Simulation summary

Calculations on WC-type VN with PET-MAD-S 1.6 (machine-learned potential) yield a lowest optical phonon at the zone centre (negative if imaginary) of 576.1 cm⁻¹.
With PET-OMAD-S (machine-learned potential), we obtain for monoclinic TaHf2VC2 (Cm) a lowest optical phonon at the zone centre (negative if imaginary) of 113.9 cm⁻¹.